Simulation summary

Q: What does r2SCAN meta-GGA give for the 99Ru nuclear gamma resonance (NGR) spectrum of Y2Ru2In (No. 71)?
A: The Ru IS vs. Ru metal is 0.05 mm/s, the Ru Mössbauer quadrupole coupling constant e²qQ is 0.08 mm/s, the principal EFG component Vzz at the Ru site is 0.99 ×10²¹ V/m² and the (Vxx − Vyy)/Vzz at the Ru site is 0.79.

Q: What does r2SCAN meta-GGA give for Y3RhIr2Al2Sn (No. 38)?
A: The average Bader charge of Y is 1.69 e, the average Bader charge of Rh is -2.60 e, the average Bader charge of Ir is -2.48 e, the average Bader charge of Al is 1.34 e and the average Bader charge of Sn is -0.17 e.

Q: What does r2SCAN meta-GGA give for Mn2Pd3 (No. 139)?
A: The ε″ (interband, 3 eV) is 15 and the ε″ (interband, 5 eV) is 5.3.

Q: What does r2SCAN meta-GGA give for Y6PN2S2 (No. 12)?
A: The ε″ (interband, 0.5 eV) is 35, the ε″ (interband, 0.75 eV) is 18, the ε″ (interband, 1 eV) is 13, the ε″ (interband, 1.25 eV) is 13, the ε″ (interband, 1.5 eV) is 13 and the ε″ (interband, 2 eV) is 7.0.

Q: What does r2SCAN meta-GGA give for NaAm(CO3)2 (No. 26)?
A: The avg. Bader vol. (Na) is 7.9 Å³, the avg. Bader vol. (Am) is 17.0 Å³, the avg. Bader vol. (C) is 3.3 Å³ and the avg. Bader vol. (O) is 14.0 Å³.

Task: estimate the r2SCAN+rVV10 result for Cd2GeSe4 (No. 82).
Answer: volume 26.4 Å3/atom

Q: What does r2SCAN meta-GGA give for Ag2HgTcF8 (No. 10)?
A: The theoretical Eg is 1.32 eV.

Task: estimate the r2SCAN meta-GGA result for Y3MgAu4 (No. 166).
Answer: real relative permittivity (n² − k²) at 633 nm -7.0 and imaginary part of the dielectric function at 633 nm 7.6

Task: estimate the r2SCAN+rVV10 result for C24H16Cl4I2N4O4Ru2 (P-1).
Answer: electron band mass 5.90 m0

Q: What does r2SCAN+rVV10 give for Rb2CeAcS4 (No. 10)?
A: The magnitude of the spin contribution to the cerium magnetic moment in the presence of SOC is 0.99 μB and the total spin magnetic moment with spin-orbit coupling is 0.99 μB per formula unit.

Q: What does r2SCAN meta-GGA give for VAgAu4 (No. 47)?
A: The avg. Bader vol. (V) is 10.8 Å³, the avg. Bader vol. (Ag) is 15.5 Å³ and the avg. Bader vol. (Au) is 19.1 Å³.

Task: estimate the r2SCAN meta-GGA result for YMg2Pd3 (P4/mmm).
Answer: average Bader charge of Y 1.62 e, average Bader charge of Mg 1.57 e and average Bader charge of Pd -1.59 e

Q: What does r2SCAN meta-GGA give for Ce2BiCuS5 (Pnma)?
A: The first-neighbor distance r(Cu–S) is 2.27 Å, the first-neighbor distance r(Bi–S) is 2.70 Å and the first-neighbor distance r(Ce–S) is 2.92 Å.

Task: estimate the r2SCAN + SOC result for MgNb2Rh3Sb3 (No. 9).
Answer: spin-orbit-induced spin splitting in the valence band 12 meV, spin-splitting energy ΔE (CB) 0.00 meV and coefficient α of the linear-in-k spin splitting in the conduction band 0.07 eV Å

Task: estimate the r2SCAN meta-GGA result for Zn2GeSe4 (No. 82).
Answer: volume 23.9 Å3/atom

Task: estimate the r2SCAN+rVV10 result for Sr2ZnO2IBr (No. 107).
Answer: avg. Bader vol. (Sr) 17.2 Å³, avg. Bader vol. (Zn) 10.1 Å³, avg. Bader vol. (O) 13.5 Å³, avg. Bader vol. (I) 43.9 Å³ and avg. Bader vol. (Br) 34.6 Å³

Q: What does r2SCAN meta-GGA give for Mg3PdGa (Pmmn)?
A: The bulk modulus B is 66 GPa.

Task: estimate the r2SCAN meta-GGA result for HoPd2Si (No. 62).
Answer: unscreened plasma energy of the conduction electrons 2.50 eV, minimum unscreened plasma energy over polarizations 1.99 eV, lowest-energy plasmon 15.53 eV, solar absorptance of an opaque sample 46 %, fraction of daylight transmitted by a 10-nm-thick film 24 % and width of the hyperbolic frequency range 0.00 eV

Task: estimate the r2SCAN meta-GGA result for Ca4MgZn (No. 216).
Answer: number of 3d electrons per zinc atom in filled states 10 and Zn 3d-band center vs. EF (occupied states) -7.30 eV

Q: What does r2SCAN meta-GGA give for LaCu4Au (F-43m)?
A: The ε″ (interband, 3 eV) is 13 and the ε″ (interband, 5 eV) is 9.1.

Q: What does r2SCAN+rVV10 give for La8SbP3Te4 (No. 166)?
A: The ε″ (interband, 0.5 eV) is 12, the ε″ (interband, 0.75 eV) is 10, the ε″ (interband, 1 eV) is 5.8, the ε″ (interband, 1.25 eV) is 3.0, the ε″ (interband, 1.5 eV) is 1.5 and the ε″ (interband, 2 eV) is 2.5.

Task: estimate the r2SCAN meta-GGA result for La5Rh2Pd2 (Cmce).
Answer: width of the hyperbolic frequency range 0.00 eV and mean imaginary dielectric constant ε₂ due to interband transitions at wavelengths of 800 to 2500 nm 48

Q: What does r2SCAN meta-GGA give for BaIrIn (P21/c)?
A: The real relative permittivity (n² − k²) at 633 nm is 1.4 and the imaginary part of the dielectric function at 633 nm is 11.

Task: estimate the r2SCAN meta-GGA result for Nb4SnGeB2 (P-6m2).
Answer: bulk resistivity times mean free path along the axis where the product is largest 21.2 ×10⁻¹⁶ Ω m²

Task: estimate the r2SCAN meta-GGA result for V2FeRu3 (No. 123).
Answer: abs. cross section per particle volume (small sphere in water, 400–700 nm) 6.5 μm²/μm³ and abs. cross section per particle volume (small sphere in water, 700–1350 nm) 2.8 μm²/μm³

Q: What does r2SCAN meta-GGA give for CaMgAg2 (No. 123)?
A: The reflectance at 450 nm is 77 %, the reflectance at 550 nm is 79 %, the reflectance at 633 nm is 78 % and the reflectance at 650 nm is 77 %.

Q: What does r2SCAN+rVV10 give for Ba3IrZn (No. 11)?
A: The volume is 38.0 Å3/atom.

Q: What does r2SCAN meta-GGA give for Ca2Pd3AuSi4 (No. 115)?
A: The volume is 17.7 Å3/atom.

Q: What does r2SCAN meta-GGA give for Cr2IrN (No. 160)?
A: The avg. Bader vol. (Cr) is 8.9 Å³, the avg. Bader vol. (Ir) is 17.7 Å³ and the avg. Bader vol. (N) is 9.1 Å³.

Task: estimate the r2SCAN+rVV10 result for Ba3B2S6 (No. 15).
Answer: electron density-of-states effective mass 1.0 m0, electron effective density of states (Nc) at 300 K 2.5e+19 cm^-3, energy separation between the two lowest conduction bands 0.22 eV, effective hole mass 1.8 m0, DOS effective mass m*_DOS (holes) 4.1 m0 and effective valence band density of states (300 K) 2.1e+20 cm^-3

Q: What does r2SCAN+rVV10 give for ErSb (No. 221)?
A: The avg. Bader vol. (Er) is 17.8 Å³ and the avg. Bader vol. (Sb) is 34.5 Å³.

Q: What does r2SCAN meta-GGA give for RbPO2F2 (Pnma)?
A: The average Bader charge of Rb is 0.92 e, the average Bader charge of P is 3.87 e, the average Bader charge of O is -1.55 e and the average Bader charge of F is -0.85 e.